rhombohedral ZrSc₃LaSe₈ [R-3m, #166]
functional: a learned potential, quasi-harmonic to first order, on a structure that the potential relaxed and DFT didn't
coefficient of linear thermal expansion parallel to c at room temperature (machine learning force field): 5.6 ×10⁻⁶ K⁻¹

hexagonal Al₃Hf₄ [P6/mmm, #191]
functional: a learned potential, quasi-harmonic to first order, on a structure that the potential relaxed and DFT didn't
coefficient of linear thermal expansion parallel to c at room temperature (machine learning force field): 10.2 ×10⁻⁶ K⁻¹

cubic ZnBa₂TeO₆ [Fm-3m, #225]
functional: a learned potential, quasi-harmonic to first order, on a structure that the potential relaxed and DFT didn't
coefficient of linear thermal expansion parallel to c at room temperature (machine learning force field): 11.1 ×10⁻⁶ K⁻¹

orthorhombic SnO₂ [Pbcn, #60]
functional: a learned potential, quasi-harmonic to first order, on a structure that the potential relaxed and DFT didn't
coefficient of linear thermal expansion parallel to c at room temperature (machine learning force field): 2.3 ×10⁻⁶ K⁻¹
observed: SnO2 (cassiterite, P42/mnm): linear thermal expansion coefficient = 3.9 10⁻⁶/K (along c, 313 K)